DFT results

AlHI* → AlI* + H* on Al/Ni-terminated NiAl(110) was studied in r²SCAN+rVV10//rev-vdW-DF2 (remark: the same calculation in rev-vdW-DF2 missed its lab check), where its forward activation barrier from the adsorbed reactant equals 0.06 eV.
Within PBEsol on HSE06 geometries, a Ni_In center in bixbyite indium oxide (Ia-3, cubic) (charge -1, spin 1, on the In site with 6 O at a mean 2.18 Å, about S6 symmetry, nucleus: Ni with 6 O at 2.15 Å, part of the defect and with the most spin) (remark: transition-metal guests' couplings missed their lab check; the orbital term is left out, and may be large) is found to have a dipolar hyperfine parameter T for ⁶¹Ni (A_∥ = A_iso + 2T) of 3.12 MHz.